Formula & Symmetry & Case & Functional & Remark & Energy of substitution [eV] \\
\hline
Hg$_3$Zn$_4$Te$_7$ & Cm & Ag dopant on a Zn site (AgZn) (site 1 of 4), 1 of 12 replaced & r2SCAN+SOC & doubtful: it includes the strain energy of another functional's geometry & 1.0 \\
Ca$_4$IrO$_6$ & R-3c & vanadium dopant on an Ir site, 1 of 4 replaced & r2SCAN & - & -5.6 \\
Cu2GeS3 & Imm2 & Mg substituting for Cu, 1 in 10 & r2SCAN+rVV10 & - & -1.6 \\
Ba2GaTe4 & P21/m & Bi substituting for Te (site 2 of 3), 1 in 16 & r2SCAN & doubtful: the k-mesh, or the interpolation on it, may be too coarse & 2.3 \\
Hf3ZrO8 & I-42m & Bi substituting for Zr, 1 in 5 & optB86b-vdW & doubtful: it includes the strain energy of another functional's geometry & 8.2 \\
CuBi$_4$Te$_7$ & P-3m1 & Ti dopant on a Bi site (TiBi) (site 2 of 2), 1 of 12 replaced & TM & doubtful: it includes the strain energy of another functional's geometry & -0.9 \\
NbRh & P4/mmm & Pb substituting for Nb, 1 in 16 & r2SCAN+rVV10 & doubtful & 0.9 \\
Bi$_2$OS$_2$ & Cmc2$_1$ & Sb dopant on a Bi site (SbBi) (3-fold site), 1 of 12 replaced & PBEsol & - & 0.2 \\
La$_8$AsTe$_4$S$_3$ & R-3m & Br dopant on a S site (BrS), 1 of 6 replaced & MACE-MPA-0 (machine-learned potential) & - & 1.5 \\
CaAg$_2$Se$_2$ & P-3m1 & Sr dopant on a Ca site (SrCa), 1 of 6 replaced & PBEsol & - & -0.1 \\
NbIrNiZn & I-4m2 & Pt dopant on a Ni site (PtNi), 1 of 8 replaced & HSE06 & doubtful: it includes the strain energy of another functional's geometry & -0.8 \\
Sc3AlO6 & Cmc21 & Cl substituting for O (site 2 of 4), 1 in 24 & SOGGA11 & doubtful: it includes the strain energy of another functional's geometry & 5.2 \\
Ru$_5$Rh$_2$Al$_7$ & P2/m & Ag dopant on a Ru site (AgRu) (site 2 of 3), 1 of 10 replaced & r2SCAN+SOC & doubtful: it includes the strain energy of another functional's geometry & 0.6 \\
antiperovskite Y$_3$AlC & - & Hg dopant on an Al site (HgAl), 1 of 8 replaced & r2SCAN+D3(BJ) & - & 0.1 \\
Sr$_3$Pt & P312 & La dopant on a Sr site (LaSr), 1 of 18 replaced & r2SCAN & - & 0.0 \\
VIr6Rh & P4/mmm & W substituting for V, 1 in 4 & PBEsol & - & 0.6 \\
Hg$_4$Zn$_3$Te$_7$ & Cm & Al dopant on a Hg site (AlHg) (site 4 of 4), 1 of 12 replaced & r2SCAN+D3(BJ) & doubtful & -0.2 \\
La$_4$SnAsS$_2$ & P2/m & Si dopant on an As site (SiAs), 1 of 4 replaced & LDA & doubtful: it includes the strain energy of another functional's geometry & 2.1 \\
SrIrSi & P2$_1$3 & Ge dopant on a Si site (GeSi), 1 of 8 replaced & HSE06 & - & 0.3 \\
ilmenite-type MgSiO$_3$ & - & C dopant on an O site (CO), 1 of 42 replaced & HSE06 & - & 9.4 \\
Nb$_2$FePtSn$_2$ & Fdd2 & P dopant on a Sn site (PSn), 1 of 8 replaced & PET-OMat-S (machine-learned potential) & - & -0.1 \\
MgTe & R3m & As substituting for Te (site 1 of 3), 1 in 21 & HSE06 & - & 2.3 \\
Sr$_2$Rh$_4$NiSb$_3$ & C222 & Ag dopant on a Rh site (AgRh) (site 2 of 3), 1 of 12 replaced & r2SCAN+rVV10 & doubtful: it includes the strain energy of another functional's geometry & 1.2 \\
Zr3Ir4 & R-3 & Zn substituting for Ir (14-fold site), 1 in 16 & r2SCAN & - & 0.1 \\